B2NSb [P-4m2] by PW91 => ΔHf 0.52 eV/atom
Pt4S7Te [R3m] by GGA-PBEsol => ΔHf -0.40 eV/atom